CaCu5-type LaNi5 by DFT (LDA) → lattice constant a 4.866 Å, lattice constant c 3.865 Å; vs expt.: a = 5.031, c = 3.982 Å (CaCu5 type, powder, secondary phase in two-phase alloy, XRD Rietveld refinement)
NiAs-type AuSn by hybrid DFT (HSE06) → lattice constant a 4.385 Å, lattice constant c 5.551 Å; vs expt.: a = 4.35, c = 5.55 Å (NiAs type (B8))
cubic ClNaO3 by DFT (r2SCAN) → lattice constant a 6.539 Å; vs expt.: a = 6.55 Å (ClNaO3 type)
cubic BaO3Sn (Pm-3m) by vdW-DF2 → lattice constant a 4.255 Å; vs expt.: a = 4.117 Å (cubic)